First-principles data

monoclinic Nb2W2S5Se3 (Pm, No. 6) / GFN1-xTB (tight binding) (remark: doubtful: the average over energy may be far from the value at the Fermi level itself, and can even change the other way) / average DOS within approximately ±0.4 eV of the Fermi level 0.517 states/eV per atom
fcc gold, neutral C interstitial, 27 atoms per supercell / DFT-PBE (remark: doubtful) / average DOS within approximately ±0.4 eV of the Fermi level 0.336 states/eV per atom